[ωB97X-D3(BJ)] the gas-phase ligand exchange TiBr4 + SiH2Cl2 → TiBr3Cl + SiH2BrCl: interatomic distance R(Ti-Cl) of the newly created bond in the first product = 2.15 angstrom, Ti-Cl Mayer BO (bond formed, product 1) = 1.23, q_Ti (Hirshfeld, product 1) = 0.33 e, d(Si–Br) of the new bond in the second product = 2.20 angstrom, second-product Mayer bond order for the newly created Si–Br bond = 1.18, Si Hirshfeld charge (product 2) = 0.33 e
[rev-vdW-DF2//r2SCAN+rVV10] clean (111) facet of Cu, reaction AlMe3 → C3H8Al* + H* (by C-H scission; AlMe3 = trimethylaluminium) at a full inhibitor layer of acetic acid (bound by AcOH → C2H3O2* + ½ H2; 6.7 per nm²), less one molecule per cell,, slab cell with a surface area of 1.48 nm² (remark: not checked against measurements; the inhibitors move aside, over an unknown barrier): saddle-point energy relative to the isolated reactants = 0.75 eV, barrier height measured from the adsorbed state = 1.57 eV, ΔE‡ shift of the TS level by the inhibitor (inhibited − uninhibited, best site on each) = 0.42 eV, reaction energy from the separated reactants to the adsorbed products = -0.18 eV
[PBEsol + Landauer transport] B-decorated (112̄1)[11̄00] symmetric tilt grain boundary in hcp Ru, interstitial site, solute coverage 4.77 atoms/nm² (remark: the same calculation in r2SCAN missed its lab check on pure metals' clean boundaries; may not be converged): additional specific resistance due to the solute = 0.249 fΩ m², area-specific resistance = 0.647 fΩ m², mean electron reflectance = 50.3 %, Landauer conductance divided by cross-sectional area = 0.7775 ×10¹⁵ S/m²
[ωB97M-V/SMD//B3LYP-D4] Si-N bond scission by aqueous HF in Si(NH₂)₃-NHSi(NH₂)₃ (a model cluster for Si3N4), 3 additional explicit water molecules, 1 M etchant, associative mechanism (remark: this method missed its lab check; probably overstates the barrier, as another protonated group would leave first; ωB97M-V's Si-N barriers are far below those from measured etch rates): effective activation Gibbs energy at 25 °C (maximum rise above the lowest preceding minimum, reactants included) = 53.4 kJ mol⁻¹, lg(k/s⁻¹) per bond from Eyring theory at 25 °C and c(etchant) = 1 mol/L = 3.4